Task: estimate the DFT-HSE06 result for Mg₂Si₂PSb₃ (space group No. 5).
Answer: calculated energy gap 1.39 eV

Task: estimate the DFT-PBEsol result for Zr₃PdPt₂Zn₃In₃ (space group No. 44) (P = 5 GPa) (remark: without LO-TO splitting).
Answer: maximum zone-center phonon frequency (no LO-TO splitting) 220 cm⁻¹

Q: What does r2SCAN+D3(BJ) give for Sn2GeS3Se3 (space group P3m1)?
A: The average volume per atom is 23.6 Å³ per atom.

Q: What does DFT-HSE06 give for C14 Be2W (space group P63/mmc)?
A: The calculated energy gap is 0.00 eV.

Q: What does DFT-HSE06 give for the Nb-Cu-Zn compound NbCuZn₂ (space group No. 123)?
A: The calculated energy gap is 0.00 eV.

Q: What does DFT-r2SCAN give for MgPtO3 (space group R3c)?
A: The calculated energy gap is 1.61 eV.

Task: estimate the GFN1-xTB (tight binding) result for B₅P₃AsSb (space group No. 160) (shear strain of +1.8% between the [11̄00] and [0001] directions).
Answer: strain energy 1.346 meV/atom and shear stress τ 1.821 GPa

Task: estimate the DFT (LDA) result for TaMo3 (space group P2/m).
Answer: average volume per atom 15.6 Å³ per atom